| crystal | space group | system | theory | heat of solution of potassium on the silver sublattice [eV] | Ag-site substitutional solution enthalpy of K at solute saturation [eV] | relaxation volume of K on the Ag site [Å3] | binding energy E$_{bind}$ of the K–vacancy pair (K on the Ag sublattice) [eV] |
|---|---|---|---|---|---|---|---|
| AgAu2 | Immm | dilute K solute | r²SCAN | 0.77 | 2.06 | 11.6 | 0.48 |